DFT results

At the DFT-LDA level, hexagonal InNi₂ (under 2 GPa pressure) (remark: doubtful: the average over energy may be far from the value at the Fermi level itself, and can even change the other way) shows a DOS within ~0.2 eV of E_F of 0.653 states/eV per atom. According to SevenNet-0 (machine-learned potential), HgCd₂Te₃ (No. 119) (remark: without LO-TO splitting) has a maximum zone-center phonon frequency (no LO-TO splitting) of 139 cm⁻¹. At the GGA-PBE level, Pd₂CaP₂ (No. 139) ((001) plane strained biaxially by +1%) shows a DOS within ~0.2 eV of E_F of 0.352 states/eV per atom. At the MACE-MPA-0 (machine-learned potential) level, TaHfO₄ (No. 166) shows a softest optical mode frequency at q = 0 (negative if unstable) of 77.06 cm⁻¹. According to GGA-PBE, alpha-sodium iridate has a volume per atom of 11.7 Å³ per atom. At the GGA-PBE level, GaScN₂ (No. 123) shows a D_calc of 5.499 g/cc, a mean nearest-neighbor separation of 2.203 Å, an a-axis length of 3.115 Å, a length of lattice vector c of 4.440 Å and a Ga-site bond length averaged over the 6 nearest neighbours of 2.208 Å. At the Stillinger-Weber (force field) level, Hg₇Se₂Te₅ (No. 160) shows a softest optical mode frequency at q = 0 (negative if unstable) of 16.44 cm⁻¹. At the GGA-PBEsol level, Hf₂LaKO₆ (No. 38) shows a formation enthalpy of -3.31 eV per atom.